Computed values

X1-holmium monosilicate | r2SCAN meta-GGA | Ho-projected mean phonon frequency 139 cm-1 | Si-projected mean phonon frequency 597 cm-1 | O-projected mean phonon frequency 473 cm-1
CsBeF₃ (space group #62), free carriers (electrons) | HSE06 with spin–orbit coupling | thermopower at 600 K for a doping level of 1e+18 cm⁻³ -500 μV K⁻¹ | thermopower at 600 K for a doping level of 1e+19 cm⁻³ -305 μV K⁻¹ | thermopower at 600 K for a doping level of 1e+20 cm⁻³ -131 μV K⁻¹